formula & case & method & remark & result \\
\hline
the reaction HCOOH* → CHOH* + O* on Ru(10-15) precovered with 1.8 (EtCp) per nm² & 1.69 nm² cell & harmonic transition-state theory on RPBE//rev-vdW-DF2 & - & log10(k_rev/s⁻¹) at 300 °C, per site at unit coverages -2.0 \\
the reaction SiH2Cl2* → SiH2Cl* + Cl* on Si-terminated NbSi2(10-12) precovered with 13.7 Si per nm² & 1.53 nm² cell & harmonic transition-state theory on optB88-vdW//rev-vdW-DF2 & the same calculation in rev-vdW-DF2 missed its lab check on clean surfaces' barriers; the surface itself rearranges; the layer has a lower arrangement that the search missed & log10(k_rev/s⁻¹) at 300 °C, per site at unit coverages -3.0 \\
elementary step *SiH3Cl → *SiH2Cl + *H on Si-terminated C54-TiSi2(111) in the presence of 1.7 preadsorbed C6H6 per nm² & A = 1.82 nm² & harmonic transition-state theory on optB88-vdW//rev-vdW-DF2 & the same calculation in rev-vdW-DF2 missed its lab check on clean surfaces' barriers & log10(k_rev/s⁻¹) at 300 °C, per site at unit coverages 8.2; log10 γ (reaction probability per gas-phase collision with the surface, no blocking by the layer, 300 °C) 0.0 \\
the reaction SiI3OH* → SiI3* + OH* on Si-terminated hexagonal MoSi2(10-11) & - & harmonic transition-state theory on RPBE//rev-vdW-DF2 & the surface itself rearranges; an adsorbate has partly split & log10(k_rev/s⁻¹) at 300 °C, per site at unit coverages -2.2 \\
HCOOH* dissociation to CHOH* and O* on the Rh(111) surface at a Cp precoverage of 1.9 nm⁻² & A = 1.57 nm² & harmonic transition-state theory on optB88-vdW//rev-vdW-DF2 & the same calculation in rev-vdW-DF2 missed its lab check on clean surfaces' barriers & log10(k_rev/s⁻¹) at 300 °C, per site at unit coverages 6.3 \\
surface reaction CFCCHC(CF2)O* → CF2CCHCCF* + O* over θ-CuAl2(101) (Al/Cu termination) & - & harmonic transition-state theory on RPBE//rev-vdW-DF2 & - & log10(k_rev/s⁻¹) at 300 °C, per site at unit coverages -3.8 \\
the reaction Si2H6* → SiH3SiH2* + H* on Si-terminated IrSi(011) (axes b < a < c) precovered with 5.1 F per nm² & 1.57 nm² cell & harmonic transition-state theory on optB88-vdW//rev-vdW-DF2 & the same calculation in rev-vdW-DF2 missed its lab check on clean surfaces' barriers; a bond is so stretched that an adsorbate may be little more than its pieces & log10(k_rev/s⁻¹) at 300 °C, per site at unit coverages -0.2 \\
reaction Ni(dmap)* → Ni* + dmap* on Ni/Si-terminated NiSi(111) precovered with 10.4 O per nm² & 1.16 nm² cell, dmap: 1-dimethylamino-2-propoxide & harmonic transition-state theory on optB88-vdW//rev-vdW-DF2 & the same calculation in rev-vdW-DF2 missed its lab check on clean surfaces' barriers; the surface itself rearranges; the layer rearranges into a lower form than its reference; an adsorbed atom has sunk below the surface; the layer has a lower arrangement that the search missed; the search may have missed a lower arrangement of the layer; may include a further rebuilding of the surface; only an estimate, as no saddle converged; may be too fast, as any rise to the separated fragments isn't counted & log10(k_rev/s⁻¹) at 300 °C, per site at unit coverages 3.0 \\